Calculated properties

Compound & Symmetry & Case & Functional & Remark & Result \\
\hline
YCuTe$_{2}$ & P3m1, no. 156 & Mg dopant on an Y site & HSE & - & (0/−1) defect level above the top of the valence band 0.02 eV; (0/−1) defect level below the bottom of the conduction band 1.10 eV \\
CdGaON & Pca2$_{1}$, no. 29 & In dopant on a Cd site & HSE & - & (+1/0) defect level above the top of the valence band 1.63 eV; (+1/0) defect level below the bottom of the conduction band 0.02 eV \\
CdSiAsP & I2$_{1}$2$_{1}$2$_{1}$, no. 24 & As vacancy defect & HSE & - & (+3/+2) defect level above the top of the valence band 0.13 eV; (+3/+2) defect level below the bottom of the conduction band 1.71 eV; (+2/+1) defect level above the top of the valence band 0.14 eV; (+2/+1) defect level below the bottom of the conduction band 1.71 eV; (+1/0) defect level above the top of the valence band 0.58 eV; (+1/0) defect level below the bottom of the conduction band 1.27 eV \\
CdZn3S4 & P-43m & Al on Zn's site & DD-RSH-CAM & - & (+1/0) defect level above the top of the valence band 3.57 eV; (+1/0) defect level below the bottom of the conduction band 0.03 eV \\
beta-silicon nitride & - & complex formed by a H interstitial and a N vacancy defect & HSE & the host may rearrange around v_N–H_i(0) & (+2/0) defect level above the top of the valence band 1.64 eV; (+2/0) defect level below the bottom of the conduction band 4.13 eV; (0/−2) defect level above the top of the valence band 4.14 eV; (0/−2) defect level below the bottom of the conduction band 1.64 eV \\
monoclinic hafnium oxide & - & complex formed by interstitial O and a S dopant on an O site & r²SCAN & S_O–O_i(+4) has rearranged away from the named sites; S_O–O_i(+2) has rearranged away from the named sites & (+4/+2) defect level above the top of the valence band 0.59 eV \\
Cu$_{2}$MgO$_{4}$ & I4$_{1}$/a, no. 88 & O vacancy defect & r2SCAN with HSE06 band edges & further charges may be stable & (+2/+1) defect level above the top of the valence band 0.81 eV; (+2/+1) defect level below the bottom of the conduction band 1.31 eV; (+1/0) defect level above the top of the valence band 1.35 eV; (+1/0) defect level below the bottom of the conduction band 0.77 eV \\
AgInTeS & Cc, no. 9 & Mn dopant on an In site & HSE & - & (0/−1) defect level above the top of the valence band 0.18 eV; (0/−1) defect level below the bottom of the conduction band 0.97 eV \\
Pb2ZrTiO6 & R3m & Nb on Zr's site & DD-RSH-CAM & - & (+1/−1) defect level above the top of the valence band 3.24 eV; (+1/−1) defect level below the bottom of the conduction band 1.12 eV \\
Mg$_{3}$ZnO$_{4}$ & Cm, no. 8 & Al dopant on a Zn site & r2SCAN with HSE06 band edges & - & (+1/0) defect level above the top of the valence band 4.21 eV; (+1/0) defect level below the bottom of the conduction band 0.11 eV \\
BaGeTeO$_{6}$ & P$\bar{6}$c2, no. 188 & H interstitial & r2SCAN with HSE06 band edges & further charges may be stable & (+1/−1) defect level above the top of the valence band 4.03 eV; (+1/−1) defect level below the bottom of the conduction band 0.92 eV \\
Zn$_{2}$GaPN$_{4}$ & I$\bar{4}$, no. 82 & Mn dopant on a Zn site, site 2a at 0 0 0 & r2SCAN with HSE06 band edges & - & (+3/+2) defect level above the top of the valence band 0.02 eV; (+3/+2) defect level below the bottom of the conduction band 3.86 eV \\
α-quartz silica & P3$_{2}$21, no. 154 & Li interstitial & r²SCAN & the host may rearrange around Li_i(-1) & (+1/−1) defect level above the top of the valence band 5.89 eV \\
Mg$_{2}$CdZn$_{2}$Te$_{5}$ & I$\bar{4}$m2, no. 119 & Li dopant on a Cd site & DD-RSH-CAM & further charges may be stable & (+1/−1) defect level above the top of the valence band 0.36 eV; (+1/−1) defect level below the bottom of the conduction band 2.52 eV \\
Ba3V2O8 & R-3m & La on Ba's site, site 6c at 0 0 0.21 & HSE & further charges may be stable & (+1/0) defect level above the top of the valence band 4.22 eV; (+1/0) defect level below the bottom of the conduction band 1.16 eV \\
Sb$_{4}$(P$_{2}$Se$_{6}$)$_{3}$ & P2$_{1}$/c, no. 14 & N dopant on a Se site, site 4e at 0.13 0.15 0.06 & r2SCAN+rVV10 with HSE06 band edges & further charges may be stable & (0/−1) defect level above the top of the valence band 0.24 eV; (0/−1) defect level below the bottom of the conduction band 1.83 eV \\